Calculated properties

Within r2SCAN meta-GGA, AlB2-type ytterbium diboride is found to have a unit-cell edge length a of 3.228 Å and a lattice parameter c of 3.838 Å. Experiment gives it a = 3.25, c = 3.732 Å (AlB2 type).
Within r2SCAN meta-GGA, substitutional As on the Si site in tetragonal zirconium silicate [No. 141] (1 of 6 replaced) is found to have a ΔE_sub of 7.64 eV.
The (001) surface plane of B19 MoRh [No. 51] (14.3 Å slab) was studied in DFT (PBEsol), where its vacuum work function equals 4.92 eV.
triclinic NiPd₅Sn₈ [No. 1] was studied in r2SCAN meta-GGA, where its density of states N(E) averaged over approximately E_F ± 0.4 eV equals 0.381 states/eV per atom and its excess enthalpy over a mechanical mixture of C2/m Ni₃Sn₄ and C2/m Pd₃Sn₄ equals 5.086 meV atom⁻¹.
Mg substituting for Li in LiSb3O8 [P21/c] (1 in 4) was studied in SevenNet-0 (machine-learned potential), where its ΔE_sub equals -2.03 eV.
Within SevenNet-l3i5 (machine-learned potential), neutral O at an interstitial site in trigonal Ag₂RhBr₆ [No. 162] (27-atom supercell, referenced to the pure elements) (remark: doubtful: it includes the strain energy of another functional's geometry) is found to have a formation energy E_f of 0.96 eV.
Within rVV10, an atomically thin sheet of monoclinic SnZnS₂ [No. 8] (2-layer slab) is found to have a hole effective mass (harmonic mean over directions) of 3.477 m0.
orthorhombic Co₅Pt₆Cu [No. 65] was studied in EAM (force field), where its lowest ω_opt(Γ) (< 0 if imaginary) equals 76.31 cm^-1.
Within HSE06 hybrid DFT, the neutral Ca vacancy (14-fold site) in orthorhombic Ca₅Ga₂Al [No. 69] (32-atom simulation cell) is found to have a density of states N(E) averaged over approximately E_F ± 0.4 eV of 0.535 states/eV per atom.
Within PBEsol+DMFT, the (010) surface plane of monoclinic MnAlB [No. 12] (8.7 Å slab) is found to have a maximum long-time d-shell magnetic moment in the paramagnetic phase of 2.478 μB and a largest instantaneous d-shell magnetic moment of 2.918 μB.
Within DFT (PBEsol), Cd4SeS3 [P-43m] is found to have a volume of 25.6 A^3/atom.
The (100) surface of BaMg2AuSi [I4mm] (9.1 Å film) was studied in rMS-RPBEl, where its vacuum work function equals 2.97 eV.